With r²SCAN, we obtain for KAgMg2F6 in P4/mmm a cell volume per atom of 12.3 Å^3/atom. Calculations on 1T-TaTe2 in #164 with rev-vdW-DF2 yield a net magnetization of 0.00 Bohr magnetons per atom. Calculations on LaMgNi2 in Pmma with r²SCAN yield a net magnetization of 0.00 Bohr magnetons per atom. Calculations on Sr24SnNb15O64 in #160 with HSE06 yield a calculated bandgap of 0.00 eV.